Simulation summary

1. CH2CH(CH2)O/Ir(111): optB88-vdW//rev-vdW-DF2 (remark: the same calculation in rev-vdW-DF2 missed its lab check) formation energy E_f with respect to gaseous CH4, H2O and H2 2.41 eV
2. CH3CH2C(C)O/Mo(321): RPBE//rev-vdW-DF2 (remark: the same calculation in rev-vdW-DF2 missed its lab check) formation energy E_f with respect to gaseous CH4, H2O and H2 3.19 eV